DFT results

When the In₃Rh₂La₃(010) surface [C2/m, No. 12] (9.6 Å thin film) is calculated with hybrid DFT (HSE06), the calculated band gap is 0.0 eV.
We ran DFT (r2SCAN) on CrIn₂TeO₈ [Cmmm, No. 65] and found that its lattice constant a is 6.569 Å, its lattice constant b is 6.861 Å, its lattice constant c is 6.245 Å, its density is 6.339 g/cm³, its mean distance to the nearest neighbour is 1.936 Å and its shortest distance between two atoms is 1.829 Å.
We ran DFT (r2SCAN) on Zr substituting for Nb in HfNb2Mo3 [P4/mmm] (1 in 8) and found that its substitution energy is 0.6 eV.
When the SnPbTe₂(112̄0) surface [R3̄m, No. 166] (4.5 Å thin film) is calculated with DFT (r2SCAN), the ionization potential is 4.8 eV.